| crystal | symmetry | case | method | remark | result |
|---|---|---|---|---|---|
| non-crystalline SiCN hydrogenated to 39 at.% H (cell formula Si36N22C28H54) | - | reaction Si-H + HCl → Si-Cl + H2 of one molecule with one Si-H bond, at one 1.49 Å bond picked as typical, with the attacked Si bonded to 1 H, 2 N and 1 C, and the leaving H to 1 Si, at the transition state | r2SCAN+rVV10 | the glass is a bond-switching model | net charge on the attacked Si by Bader partitioning 2.84 e; partial charge (Bader) on the leaving H -0.18 e; Bader charge q of the Cl from the incoming molecule -0.71 e; partial charge (Bader) on the transferred H 0.12 e |
| β-Ga2O3:B (C2/m) with [B] = 1.6×10²¹ cm⁻³ (4.17% of the Ga sites) | - | neutral impurity under periodic boundary conditions, site surrounded by 4 O, site-symmetry group m (Cs), cell held at the undoped r2SCAN lattice, without spin-orbit coupling | r²SCAN | not checked against measurements; another form is close in energy, and other methods may prefer it | folding-corrected conduction band slope dE/dk relative to the undoped band's, at the energy one electron per dopant would fill up to 0.98; retained spectral weight (unfolded conduction band, at the level for 1 electron/dopant) 94 %; B-derived fraction of the conduction band (CB) at the nominal Fermi level for one electron per impurity 0.5 %; CB weight on replaced host atom (undoped, at EF for n = N_dopant) 2.0 % |
| InP(001) 2×2 surface under H coverage | - | reaction Al(CH3)3(g) + H* → Al(CH3)2* + CH4(g) (exchange with a surface group; the molecule's C atom bonds to the surface group's H atom, and the rest of the molecule stays on the surface) at a surface P atom, one H atom per surface dimer, 1.39 nm² supercell | transition-state theory on HSE06-D3(BJ)//r2SCAN+rVV10 | not checked against measurements | log10 of the number of barrier crossings per second per free site from the gas at 1 Torr, 400 °C 2.8; log10 of the number of barrier crossings per second per free site from the gas at 1 Torr, 550 °C 2.4; log10 of the number of barrier crossings per second per free site from the gas at 1 Torr, 700 °C 2.1; log10(k/s⁻¹) from the adsorbed state at 400 °C 6.2; log10(k/s⁻¹) from the adsorbed state at 550 °C 7.4; log10(k/s⁻¹) from the adsorbed state at 700 °C 8.2 |
| gas-phase dissociation SiMe2(OEt)2⁺ → SiMe2(OEt) + OEt⁺ (rearranged) | - | - | ωB97M-V//ωB97X-D3(BJ) | not checked against measurements | dissociation energy D_0 2.33 eV |
| one added water molecule (whole or as two hydroxyls) in amorphous In-Ga oxide (In:Ga = 2:1) | - | at a site beside a void where it rests at charge 0 as two hydroxyls, with O bonded to Ga at 2.00 Å, In at 2.18 Å, In at 2.24 Å, and O bonded to In at 2.27 Å, In at 2.27 Å, In at 2.39 Å | r²SCAN | a learned potential made the glass; not checked against measurements, and a related check on crystals missed; one site in one model | energy difference ΔE (two hydroxyls minus intact molecule) -0.87 eV |
| the gas-phase reaction Mo(nPr)F5 → MoF5 + nPr | - | - | PBE0-D3(BJ) | - | initial-state Mo-C bond length for the ligand that is lost 2.135 Å; total Mayer-Wiberg bond order to the leaving ligand 0.86; inverse compliance constant of the breaking bond 178 N/m; q_Bader(leaving ligand) in the reactant -0.02 e; electronic bond dissociation energy without fragment relaxation 226 kJ mol⁻¹ |
| isolated neutral S–Nb atom pair | - | lowest state found, classical two-body scattering using the repulsive portion of V(R), COM collision energy | scalar-relativistic ωB97M-V | not checked against measurements | momentum transfer cross-section σmt at a collision energy of 100 eV 3.88 Å²; momentum transfer cross-section σmt at a collision energy of 300 eV 2.37 Å²; momentum transfer cross-section σmt at a collision energy of 1000 eV 1.17 Å²; momentum transfer cross-section σmt at a collision energy of 3000 eV 0.562 Å² |
| diamond cubic Si | Fd-3m | V migration by the interstitial mechanism, path: the lowest for long-range travel, charge +2 | HSE | - | barrier height for migration 1.56 eV |
| amorphous oxide with a metal composition of In:Ga:Zn = 1:3:2 | - | Ga atom (bonded to 4 O; 3.01 Å from the defect) at interstitial H (charge -1; as a hydroxyl; nearest metals Zn at 2.2 Å, Ga at 2.5 Å, Ga at 2.7 Å, In at 2.8 Å and Ga at 3.0 Å) | HSE06 on r2SCAN geometries | such values missed their lab check; a learned potential made the glass; it may ionize in a larger cell; metals trap two of the electrons, and in HSE06 such forms are almost never as stable as charge +1; includes a lasting rearrangement of the glass | NQCC C_Q for Ga-71 -18.6 MHz |
| amorphous InGaZnO4 cooled from the melt at 270 K/ps | - | O atom (bonded to 1 In, 1 Ga and 2 Zn; 3.63 Å from the defect) at an O vacancy (charge 0; the missing O was bonded to 1 In and 3 Zn; nearest metals In at 1.4 Å, Zn at 1.7 Å, Zn at 2.1 Å, Zn at 2.4 Å and Ga at 3.7 Å) | r²SCAN | such values missed their lab check; a learned potential made the glass | C_Q(¹⁷O) -3.19 MHz; asymmetry ηQ of the quadrupole coupling tensor 0.50 |
| SiMe3(NHSiMe3) adsorbed on Ge(100)-(2×1), with one Cl on each dimer atom | - | molecular adsorption, coverage 0.78 nm⁻² | r2SCAN+rVV10 | not checked against measurements | adsorption energy, negative when adsorption is favourable -0.49 eV |
| bare Mo(110) | - | MoCl5 adsorbed on a full inhibitor layer of diethyl sulfide (bound by Et2S → C2H5S* + C2H5*; 2.6 per nm²), 1.54 nm² cell, gas at 10 Pa | transition-state theory on optB88-vdW//r2SCAN+rVV10 | not checked against measurements; the inhibitors move aside, over an unknown barrier; with estimated vibrations | log₁₀ of the equilibrium fractional surface coverage of the undissociated molecule at 400 °C, reactions excluded 0.0 |
| an isolated pair of neutral Pd and Xe atoms | - | lowest electronic state found | scalar-relativistic r2SCAN | - | energy spacing of the two most stable electronic configurations identified at an interatomic distance of 0.35 Å 0.71 eV; energy spacing of the two most stable electronic configurations identified at an interatomic distance of 0.4 Å 0.73 eV; energy spacing of the two most stable electronic configurations identified at an interatomic distance of 0.5 Å 0.31 eV; energy spacing of the two most stable electronic configurations identified at an interatomic distance of 0.6 Å 0.35 eV; energy spacing of the two most stable electronic configurations identified at an interatomic distance of 0.7 Å 0.24 eV; energy spacing of the two most stable electronic configurations identified at an interatomic distance of 0.8 Å 0.09 eV |
| non-crystalline Si3N4 | - | one He atom, deepest energy well in a single cell, centered 2.38 Å from the closest atom of the undisturbed matrix, with a closest contact of 2.43 Å between He and N | r2SCAN on r2SCAN+rVV10 geometries | not checked against measurements; a learned potential made the glass | insertion energy (from the gas phase, negative when bound) 0.35 eV |
| the gas-phase dissociation GeH2(OH2)⁻ (in loosely held pieces) → GeH2⁻ + H2O | - | - | ωB97M-V//ωB97X-D3(BJ) | not checked against measurements | dissociation energy D_0 0.42 eV |
| wurtzite aluminum nitride | P63mc, no. 186 | Ta replacing Al, minimum-energy configuration at every charge state | HSE | not checked against measurements | min eig(Pij), elastic dipole tensor, q = +2, EF − E_VBM = 0 (positive for expansion) 3.7 eV; intermediate principal value of the elastic dipole tensor (positive = expansive) for charge state +2, Fermi level at the VBM 3.7 eV; largest principal elastic dipole component, q = +2, Fermi level referenced to and set at the VBM (positive sign for lattice dilation) 16.4 eV |